Computed values

We ran SevenNet-l3i5 (machine-learned potential) on BaSr₅O₆ in C2/m and found that its shear modulus (Hill average) is 49.99 GPa, its Young's modulus (Hill average) is 124.3 GPa, its Poisson's ratio (Hill average) is 0.243, its longitudinal speed of sound in a polycrystal is 5.401 km/s, its transverse speed of sound in a polycrystal is 3.147 km/s and its elastic Debye temperature is 393.6 K.
We ran mBEEF on the point defect Zn_Zr in AlB2-type zirconium diboride in P6/mmm (substitution level 1/8) (remark: doubtful: it includes the strain energy of another functional's geometry) and found that its substitution energy is 4.74 eV.
We ran HSE on K₄Ag₃AuC₈ in Fmmm and found that its density is 3.064 g/cm³, its mean distance to the nearest neighbour is 1.939 Å, its lattice constant a is 10.41 Å, its lattice constant b is 10.51 Å, its lattice constant c is 15.31 Å and its mean distance from Ag to its 2 nearest neighbours is 2.008 Å.
We ran r²SCAN on the Co₂NiGa₃(110) surface in P4/mmm (slab thickness = 3.9 Å) and found that its net magnetic moment is 0.57 μB per atom.
We ran MACE-MPA-0+D3(BJ) (machine-learned potential) on the point defect O_C (site 2 of 5) in 15R-silicon carbide (substitution level 1/35) and found that its substitution energy is -1.34 eV.
When the (11-20) surface of LaRuSbO6 in P312 (10.5 Å film) is calculated with r²SCAN, the electron affinity is 4.73 eV.
When the (110) surface of Mg3Au2Zn in P4/mmm (11.7 Å film) is calculated with r²SCAN, the mean distance to the nearest neighbour is 2.795 Å, the distance between the film's outermost nuclei is 9.494 Å and the shortest distance between two atoms is 2.743 Å.
We ran HSE on a freestanding sheet of Bi₂Sb₂S₃Se₃ (remark: doubtful) and found that its electron affinity is 4.22 eV.
When the Hf₆CN₂(11-20) surface in P-31m (slab thickness = 5.6 Å) is calculated with HSE, the work function is 3.31 eV.
We ran r²SCAN on the Hf₄ZrCu(110) surface in P4/mmm (slab thickness = 8.8 Å) and found that its density of states within about 0.2 eV of the Fermi level is 1.135 states/eV per atom.
When Pt₃Cu₇ in C2/m is calculated with PET-OMat-S (machine-learned potential), the volume is 13.1 Å³ per atom.
When the (110) surface of La2NSeF in C2/m (11.4 Å film) is calculated with r²SCAN, the electron affinity is 2.32 eV.
When a (100) slab of FeCo₄Ge (about 15 Å thick, orientation given in the ordered crystal's axes, with iridium in place of the outermost cobalt) is calculated with GGA-PBEsol, the density of states within about 0.2 eV of the Fermi level is 1.191 states/eV per atom, the spin polarisation near the Fermi level is -38.14 % and the largest spin moment on one atom is 2.312 μB.
When the point defect P_O (site 3 of 4) in yttrium indium oxide in P6₃cm (substitution level 1/18) is calculated with LDA, the net spin moment of the cell is 1.001 μB and the largest spin moment on one atom is 0.298 μB.
We ran r²SCAN on Pd₆InSn₇ in Cm and found that its theoretical band gap is 0.00 eV.
When the point defect V_Sr× in SrAg₂InGa in Imm2 (25-atom simulation cell) is calculated with WC, the density of states within about 0.4 eV of the Fermi level is 0.444 states/eV per atom.
We ran LDA on Cr12Ga2Sn in I4/m (remark: doubtful: it includes the strain energy of another functional's geometry) and found that its energy of mixing from Cr4Sn and Cr4Ga in the I4/m structure is -1.624 meV/atom.
When the TaMn(110) surface in Pm-3m (slab thickness = 6.4 Å) is calculated with optPBE-vdW, the net magnetic moment is 0.40 μB per atom.
When the point defect B_Mg× in Mg₂Ir₅ZnB₂ in P4/mbm (40-atom simulation cell) is calculated with r²SCAN, the density of states within about 0.4 eV of the Fermi level is 0.316 states/eV per atom.
We ran WC on the LaPbSbO₆(11-20) surface in P312 (slab thickness = 5.5 Å) and found that its electron affinity is 5.12 eV.
When a freestanding sheet of gamma′-gallium selenide in R-3m (number of layers: 2) is calculated with r²SCAN+rVV10, the electron affinity is 3.80 eV. Experimentally, GaSe (phase not stated) has an electron affinity of 3.35 eV.
When the point defect Au_Mg in SrMg₂H₆ in P-31m (substitution level 1/6) is calculated with HSE, the theoretical widest gap near the Fermi level is 1.227 eV, the theoretical gap between filled and empty levels is 0.949 eV, the net spin moment of the cell is 1 μB and the largest spin moment on one atom is 0.260 μB.
When the point defect V_O× in Sc₃CuO in Cmcm (supercell size: 30 atoms, reference: pure elements) is calculated with GGA-PBEsol, the formation energy is 6.57 eV.
We ran HISS on iridium tetrafluoride in Fdd2 and found that its net magnetic moment is 0.20 μB per atom.
When wolframite-type indium vanadate in P2/c is calculated with RS-DDH, the theoretical widest gap near the Fermi level is 3.238 eV and the theoretical gap between filled and empty levels is 3.238 eV.
We ran GGA-PBEsol on EuHBr in P4/nmm and found that its formation energy is -1.48 eV per atom.
We ran MN12-SX on KAlS₂ in C2/c and found that its onset of strong absorption (10 per μm) is 5.005 eV, its reflectance at 589 nm is 11.05 %, its refractive index at 589 nm is 1.996, its extinction coefficient at 589 nm is 0.000, its refractive index at 193 nm is 2.614 and its extinction coefficient at 193 nm is 1.160.
We ran HSE on the elpasolite K₂NaCrF₆(110) surface (slab thickness = 5.8 Å) and found that its ionization potential is 6.78 eV.
When the point defect Ba_K (next to 6 Cl) in K₅AuCl₄ in C2/m (substitution level 1/25) is calculated with r²SCAN, the lattice constant a is 15.09 Å, the lattice constant b is 4.484 Å, the lattice constant c is 11.15 Å, the mean distance from the doped site to its 6 nearest neighbours is 3.077 Å and the change in volume per atom is 1.355 %.
We ran LDA on the Fe₂Al₃(001) surface in I4/mmm (slab thickness = 14.2 Å) and found that its net magnetic moment is 0.00 μB per atom.
When the Mg₃WO₆(001) surface in P2₁/c (slab thickness = 11.3 Å) is calculated with GGA-PBEsol, the ionization potential is 5.84 eV.
When the (110) surface of TiNb2CN2 in I4/mmm (6.5 Å film) is calculated with r²SCAN+SOC (remark: doubtful: it includes the strain energy of another functional's geometry), the surface energy is 1.64 J/m².